| Formula | Space group | System | Theory | Calculated bandgap [eV] |
|---|---|---|---|---|
| Ti3TaIn2 | P4/mmm, tetragonal | under an applied pressure of 2.5 GPa | HSE06 | 0.00 |
| Fe8Co2AlSn | I4/mmm, tetragonal | - | HSE06 | 0.00 |